Computed values

| crystal | symmetry | case | theory | result |
|---|---|---|---|---|
| In0.75Fe1.25O3 | R-3c | random-alloy phase | r2SCAN+U | mean atomic volume 11.1 Å^3/atom |
| Ca4CN4 | Pnma | (001) surface, terminated by Ca over N | DFT-r2SCAN | vertical relaxation of surface calcium (negative towards the centre of the slab) -0.07 Å |